First-principles data

B2 MgRh by r2SCAN + Boltzmann transport with electron-phonon scattering (remark: this method missed its lab check on Hall coefficients for a constant mean free path) → ordinary low-field Hall coefficient RH at 295 K (negative for electrons) 1.04 ×10⁻¹⁰ m³/C, phonon-limited μH(295 K) 25 cm² V⁻¹ s⁻¹
wurtzite AlN with Lu on 8.33% of the cation sites, (0001) film at -2% biaxial strain, one quasi-random Al44Lu4N48 cell by r2SCAN+rVV10 (remark: not checked against measurements) → a-axis length 3.093 Å, c-axis lattice parameter 5.078 Å
monoclinic HfO2, Ba-N pair (Ba_Hf–N_O), charge -1, at a 3-fold site of O, C1 symmetry, local vibrational mode: the only one, mainly a stretch of O-N by r2SCAN meta-GGA (remark: its lab check passed, but had no case like this) → harmonic vibrational wavenumber 902 cm^-1, ν̃_harm (¹⁴N → ¹⁵N at the defect's N) 883 cm^-1, harmonic vibrational frequency with ¹⁸O substituted for ¹⁶O at an O site 1.50 Å from the defect N atom 888 cm^-1
diamond(111) with each topmost C atom bonded to one H atom, band of the umbrella of CH3 bonded to Si (mixed with the bend of CH bonded to three C; 2 modes per cell) at the reacting site after the step C-H* + SiMe3(NMe2) → C-SiMe3* + HNMe2, in-plane cell area of 0.9 nm² by r2SCAN+rVV10 (remark: not checked against measurements; the product may have lower forms) → IR intensity per cell with the field normal to the surface 5.6 km/mol